Simulation summary

rev-vdW-DF2 gives BCl adsorbed on Ru(0001) a minimum bond length from adsorbed-species boron to surface ruthenium of 2.13 Å and a B–Cl bond length in the adsorbate of 1.75 Å.